GGA-PBEsol gives ScNaCs₂I₆ (110) (space group Fm-3m, No. 225) (12.6 Å film) an E_vac − E_CBM of 3.70 eV.
DFT-LDA gives Ga₃PdLa (space group I-4m2, No. 119) a cell length a of 4.227 Å, a lattice parameter c of 10.47 Å, a ρ of 8.069 g/cm³, a mean NN distance of 2.647 Å and a separation of the closest pair of atoms of 2.477 Å.
GGA-PBEsol gives a F dopant on an O site (FO) (site 1 of 4) in ordered Sn₀.₅Si₀.₅O₂ (space group P2₁, No. 4) (6.25% F) a cell length a of 5.407 Å, a unit-cell parameter b of 4.126 Å, a lattice parameter c of 8.182 Å, an average distance from the dopant site to its 2 nearest neighbors of 1.915 Å and a relative change in volume per atom of 3.540 %.
SevenNet-l3i5 (machine-learned potential) gives a neutral O vacancy defect (VO) in antifluorite dipotassium monoxide (space group Fm-3m, No. 225) (48-atom cell, K-rich) an E_f of 0.13 eV.